Simulation summary

Within HSE06 on r²SCAN geometries, a Ga atom (bonded to 4 O at 1.79 to 1.89 Å) in non-crystalline Ga-Zn oxide of metal composition Ga:Zn = 1:1 (pristine structure from quench run 3) (remark: such values missed their lab check; a learned potential made the glass) is found to have a quadrupole coupling C_Q of ⁷¹Ga of -12.5 MHz. A Ga atom (bonded to 5 O; 2.65 Å from the defect) at interstitial H (charge -1; as a hydroxyl; nearest metals Ga at 2.2 Å, Ga at 2.3 Å, Ga at 2.3 Å, Ga at 2.6 Å and Ga at 2.7 Å) in non-crystalline In-Ga oxide of metal composition In:Ga = 1:5 was studied in LAK on r²SCAN geometries (remark: such values missed their lab check; a learned potential made the glass; metals trap two of the electrons, and in HSE06 such forms are almost never as stable as charge +1; includes a lasting rearrangement of the glass), where its quadrupole coupling C_Q of ⁷¹Ga equals -14.5 MHz. A Ga atom (bonded to 4 O; 2.86 Å from the defect) at interstitial H (charge -1; as H on metal; nearest metals In at 1.8 Å, In at 2.2 Å, Ga at 2.7 Å, Zn at 2.8 Å and Ga at 2.9 Å) in amorphous oxide with a metal composition of In:Ga:Zn = 2:1:2 was studied in HSE06 on r²SCAN geometries (remark: such values missed their lab check; a learned potential made the glass; usually not the lowest form at this charge), where its quadrupole coupling C_Q of ⁷¹Ga equals 16.2 MHz. Within r2SCAN, a Ga atom (bonded to 4 O; 3.52 Å from the defect) at an O vacancy holding one H (charge +1; as H on metal; the missing O was bonded to 2 Ga and 2 Zn; nearest metals Ga at 2.2 Å, Zn at 2.4 Å, Ga at 2.4 Å, Zn at 2.6 Å and Ga at 3.5 Å) in non-crystalline Ga-Zn oxide of metal composition Ga:Zn = 2:1 (remark: such values missed their lab check; a learned potential made the glass; the sign means little, as η is near 1) is found to have a quadrupole coupling C_Q of ⁷¹Ga of -9.8 MHz and a field-gradient asymmetry η of 0.99. A Ga atom (bonded to 5 O at 1.85 to 2.11 Å) in amorphous oxide with a metal composition of In:Ga:Zn = 1:4:1 (pristine structure from quench run 5) was studied in HSE06 on r²SCAN geometries (remark: such values missed their lab check; a learned potential made the glass), where its quadrupole coupling C_Q of ⁷¹Ga equals 14.1 MHz. Within r2SCAN, a Ga atom (bonded to 4 O; 2.98 Å from the defect) at interstitial H (charge -1; as H on metal; nearest metals In at 1.8 Å, In at 2.0 Å, Ga at 2.7 Å, Ga at 2.9 Å and Ga at 3.0 Å) in non-crystalline In-Ga oxide of metal composition In:Ga = 1:2 (remark: such values missed their lab check; a learned potential made the glass; usually not the lowest form at this charge) is found to have a quadrupole coupling C_Q of ⁷¹Ga of 9.7 MHz and a field-gradient asymmetry η of 0.36. Within LAK on r²SCAN geometries, a Ga atom (bonded to 4 O; 2.37 Å from the defect) at an O vacancy holding one H (charge -1; as H on metal; the missing O was bonded to 1 Ga and 3 Zn; nearest metals Ga at 1.6 Å, Zn at 1.7 Å, Zn at 2.1 Å, Zn at 2.2 Å and Zn at 3.0 Å) in non-crystalline Ga-Zn oxide of metal composition Ga:Zn = 1:5 (remark: such values missed their lab check; a learned potential made the glass; it may ionize in a larger cell; metals trap two of the electrons, and in HSE06 such forms are almost never as stable as charge +1) is found to have a quadrupole coupling C_Q of ⁷¹Ga of 16.6 MHz. Within r2SCAN, a Ga atom (bonded to 4 O; 2.42 Å from the defect) at interstitial H (charge -1; as a hydroxyl; nearest metals Ga at 2.3 Å, Ga at 2.4 Å, Ga at 2.6 Å, Zn at 2.7 Å and Ga at 3.1 Å) in non-crystalline Ga-Zn oxide of metal composition Ga:Zn = 5:1 (remark: such values missed their lab check; a learned potential made the glass; metals trap two of the electrons) is found to have a quadrupole coupling C_Q of ⁷¹Ga of 9.1 MHz and a field-gradient asymmetry η of 0.68. Within LAK on r²SCAN geometries, a Ga atom (bonded to 4 O; 3.25 Å from the defect) at interstitial H (charge -1; as a hydroxyl; nearest metals In at 2.4 Å, Ga at 2.4 Å, Ga at 2.5 Å, Ga at 2.8 Å and Ga at 3.1 Å) in non-crystalline In-Ga oxide of metal composition In:Ga = 1:1 (remark: such values missed their lab check; a learned potential made the glass; it may ionize in a larger cell; metals trap two of the electrons, and in HSE06 such forms are almost never as stable as charge +1) is found to have a quadrupole coupling C_Q of ⁷¹Ga of 18.4 MHz. A Ga atom (bonded to 4 O; 3.28 Å from the defect) at an O vacancy holding two H (charge +2; as one H on metal and a hydroxyl; the missing O was bonded to 1 In, 1 Ga and 2 Zn; nearest metals Ga at 1.9 Å, Zn at 2.0 Å, In at 2.6 Å, Ga at 3.3 Å and Zn at 3.5 Å) in amorphous oxide with a metal composition of In:Ga:Zn = 1:1:4 was studied in LAK on r²SCAN geometries (remark: such values missed their lab check; a learned potential made the glass; the structure isn't a minimum in HSE06), where its quadrupole coupling C_Q of ⁷¹Ga equals -10.0 MHz. Within r2SCAN, a Ga atom (with a share of the trapped electrons; neighbours O at 1.89, 2.02, 2.10 and 2.10 Å; nearest metal Ga at 2.54 Å; 1.51 Å from the defect) at an O vacancy holding one H (charge -1; as H on metal; the missing O was bonded to 3 Ga; nearest metals Ga at 1.4 Å, Ga at 1.5 Å, Ga at 2.6 Å, Ga at 2.8 Å and Ga at 3.4 Å) in amorphous Ga₂O₃ (remark: such values missed their lab check; a learned potential made the glass; the structure isn't a minimum in HSE06; metals trap two of the electrons) is found to have a quadrupole coupling C_Q of ⁷¹Ga of -20.7 MHz and a field-gradient asymmetry η of 0.44. Within LAK on r²SCAN geometries, a Ga atom (bonded to 4 O; 3.55 Å from the defect) at an O vacancy holding two H (charge +2; as one H on metal and a hydroxyl; the missing O was bonded to 1 Ga and 3 Zn; nearest metals Zn at 1.7 Å, Zn at 2.0 Å, Zn at 2.9 Å, Ga at 3.0 Å and Zn at 3.1 Å) in non-crystalline Ga-Zn oxide of metal composition Ga:Zn = 1:2 (remark: such values missed their lab check; a learned potential made the glass; includes a lasting rearrangement of the glass; the sign means little, as η is near 1) is found to have a quadrupole coupling C_Q of ⁷¹Ga of 8.5 MHz.